DFT results

Ti4VO8 [P1] by r²SCAN+U+rVV10 -> theoretical minimum direct band gap 0.73 eV
ZrNb$_{3}$C$_{4}$ [R$\bar{3}$m] by DFT (r2SCAN) -> elongation of the Wulff shape 1, Wulff shape flatness 1, dominant facet family's share of the equilibrium crystal shape (ECS) area 100 %, ⟨γ⟩_Wulff 1.597 J/m², energy of formation of a 5 nm nanocrystal -0.565 eV per atom, Wadell sphericity of the Wulff polyhedron 0.81